compound  symmetry  case  functional  mean-field Curie temperature from the magnetic force theorem [K]
Fe3Pt  Pm-3n, No. 223  transition: Curie  PBE force theorem, mean field  1753
Co2NiPt  P4/mmm, No. 123  transition: Curie  PBE force theorem, mean field  1300
Co  P6_3/mmc, No. 194  transition: Curie  PBE force theorem, mean field  1581
CoMnSi  Ima2, No. 46  transition: Curie  PBE force theorem, mean field  1065
Co3MnN  Pm-3m, No. 221  transition: Curie  PBE force theorem, mean field  1200
Co15Y2Zn2  R-3m, No. 166  transition: Curie  PBE force theorem, mean field  1255
Cr5RbSe4Te4  C2/m, No. 12  transition: Curie  PBE force theorem, mean field  259
CoGeMnNi  F-43m, No. 216  transition: Curie  PBE force theorem, mean field  745
Fe5Hf  F-43m, No. 216  transition: Curie  PBE force theorem, mean field  1779
L12 AlFe3  -  transition: Curie  PBE force theorem, mean field  1755
FeB-type BMn  -  transition: Curie  PBE force theorem, mean field  1265
Fe2LiMn3S6  C2, No. 5  transition: Curie  PBE force theorem, mean field  943